Computed values

With HISS, we obtain for an O-vacancy defect with H and F added, near the a-SiO2/a-InGaZnO4 heterointerface (1.2 Å into the a-InGaZnO4 from interface 2) (remark: one site in one model; includes a wider rearrangement of the stack; a lower structure may be missing; not checked against measurements) a passivation reaction energy (negative if exothermic) exchanging atoms with H2 molecules and F2 molecules, Fermi level at mid-gap of amorphous InGaZnO4 of -5.55 eV and a passivation reaction energy (negative if exothermic) from HF, Fermi level at mid-gap of amorphous InGaZnO4 of -2.51 eV.